{"compound": "monoclinic CuAsO4", "space_group": "No. 15", "system": "N_O (site 2 of 2), x_N = 12.5%", "method": "TASK", "total spin magnetic moment of the cell [μ_B]": 0.998, "largest on-site spin moment [μ_B]": 0.793}
{"compound": "tetragonal hafnium germanate", "space_group": "No. 141", "system": "In_Ge, site fraction 1/8", "method": "PBEsol", "total spin magnetic moment of the cell [μ_B]": 1, "largest on-site spin moment [μ_B]": 0.116}
{"compound": "cubic silicon(IV) oxide", "space_group": "No. 229", "system": "Ag_Si, site fraction 1/8", "method": "LDA", "total spin magnetic moment of the cell [μ_B]": 1, "largest on-site spin moment [μ_B]": 0.311}
{"compound": "spinel zinc gallium oxide", "system": "Ti_Zn, site fraction 1/4", "method": "PBEsol", "remark": "doubtful: the moment doesn't fit the electron count, so bands are partly filled on this k-mesh", "total spin magnetic moment of the cell [μ_B]": 1.22, "largest on-site spin moment [μ_B]": 0.885}
{"compound": "orthorhombic MoGe5N8", "space_group": "No. 53", "system": "distant pair", "method": "TPSS", "remark": "doubtful: the moment doesn't fit the electron count, so bands are partly filled on this k-mesh", "total spin magnetic moment of the cell [μ_B]": 3.63, "largest on-site spin moment [μ_B]": 1.466}
{"compound": "roquesite (copper indium disulfide)", "system": "Zr_Cu, site fraction 1/8", "method": "WC", "total spin magnetic moment of the cell [μ_B]": 1.061, "largest on-site spin moment [μ_B]": 0.615}
{"compound": "β-tin tetraborate", "system": "Zn incorporated on the B sublattice (site 1 of 2), site fraction 1/16", "method": "MS-B86bl", "total spin magnetic moment of the cell [μ_B]": 0.998, "largest on-site spin moment [μ_B]": 0.421}
{"compound": "tetragonal Zr3GeO8", "space_group": "No. 121", "system": "Re_Zr (4-fold site), x_Re = 16.7%", "method": "r2SCAN", "total spin magnetic moment of the cell [μ_B]": 3}
{"compound": "scheelite-type strontium molybdate(VI)", "space_group": "No. 88", "system": "Co_Mo, x_Co = 25%", "method": "PBEsol+SOC", "total spin magnetic moment of the cell [μ_B]": 1.005, "largest on-site spin moment [μ_B]": 0.487, "maximum on-site orbital magnetic moment (absolute value) [μ_B]": 0.013}
{"compound": "rhombohedral MgLa2GeO6", "space_group": "No. 148", "system": "Ag_Mg, site fraction 1/4", "method": "PBEsol", "total spin magnetic moment of the cell [μ_B]": 1, "largest on-site spin moment [μ_B]": 0.422}
{"compound": "tetragonal BaLa4FeCu4O13", "space_group": "No. 83", "system": "neutral V_La, 46-atom simulation cell", "method": "HSEsol", "total spin magnetic moment of the cell [μ_B]": 10, "largest on-site spin moment [μ_B]": 3.902}
{"compound": "orthorhombic copper(II) metasilicate", "space_group": "No. 51", "system": "Zn_Cu, site fraction 1/8", "method": "rVV10", "remark": "not the ground state", "total spin magnetic moment of the cell [μ_B]": 7, "largest on-site spin moment [μ_B]": 0.666}
{"compound": "trigonal SrCuO6I", "space_group": "No. 149", "system": "neutral O_i, 27-atom simulation cell", "method": "PBEsol", "remark": "doubtful: two programs disagree under PBEsol", "total spin magnetic moment of the cell [μ_B]": 6, "largest on-site spin moment [μ_B]": 0.915}
{"compound": "orthorhombic ScGaAlN3", "space_group": "No. 36", "system": "neutral V_Sc, 24-atom simulation cell", "method": "r2SCAN", "total spin magnetic moment of the cell [μ_B]": 3, "largest on-site spin moment [μ_B]": 0.917}
{"compound": "RbTbS2", "space_group": "R-3m", "system": "neutral Tb vacancy, 28-atom cell", "method": "HLE17", "total spin magnetic moment of the cell [μ_B]": 39, "largest on-site spin moment [μ_B]": 5.507}
{"compound": "tetragonal Ca4BiTe2I", "space_group": "No. 139", "system": "neutral I_Ca (next to 2 Bi, 2 I and 2 Te), 32-atom simulation cell", "method": "PBEsol", "remark": "doubtful", "total spin magnetic moment of the cell [μ_B]": 0.251, "largest on-site spin moment [μ_B]": 0.089}
{"compound": "trigonal MgCdZnSe3", "space_group": "No. 156", "system": "neutral V_Zn, 54-atom simulation cell", "method": "rev-vdW-DF2", "remark": "doubtful: the moment doesn't fit the electron count, so bands are partly filled on this k-mesh", "total spin magnetic moment of the cell [μ_B]": 0.543, "largest on-site spin moment [μ_B]": 0.073}
{"compound": "tetragonal zirconium orthogermanate", "space_group": "No. 88", "system": "Co_Zr, x_Co = 25%", "method": "PBEsol", "total spin magnetic moment of the cell [μ_B]": 5, "largest on-site spin moment [μ_B]": 3.068}
{"compound": "orthorhombic lanthanum orthotantalate", "system": "Ir_Ta, site fraction 1/4", "method": "r2SCAN+D3(BJ)-ATM", "total spin magnetic moment of the cell [μ_B]": 2, "largest on-site spin moment [μ_B]": 0.905}
{"compound": "wolframite-type magnesium molybdate", "system": "Pd_Mg, site fraction 1/4", "method": "r2SCAN", "total spin magnetic moment of the cell [μ_B]": 2, "largest on-site spin moment [μ_B]": 1.244}
{"compound": "monoclinic HfAsO4F", "space_group": "No. 12", "system": "neutral As_i, 28-atom simulation cell", "method": "r2SCAN", "total spin magnetic moment of the cell [μ_B]": 1, "largest on-site spin moment [μ_B]": 0.202}
{"compound": "orthorhombic ordered Zr0.75Ti0.25O2", "space_group": "No. 42", "system": "Bi_Zr (4-fold site), site fraction 1/6", "method": "r2SCAN", "total spin magnetic moment of the cell [μ_B]": 0.999, "largest on-site spin moment [μ_B]": 0.170}
{"compound": "Cu2NiSnO4", "space_group": "P2/m", "system": "Co substituting for Cu (site 2 of 2), 6.25% Co", "method": "PBEsol", "total spin magnetic moment of the cell [μ_B]": 18, "largest on-site spin moment [μ_B]": 1.823}
{"compound": "tetragonal LuSi2NbO8", "space_group": "No. 82", "system": "neutral V_Si (site 2 of 2), 48-atom simulation cell", "method": "r2SCAN", "total spin magnetic moment of the cell [μ_B]": 4, "largest on-site spin moment [μ_B]": 0.744}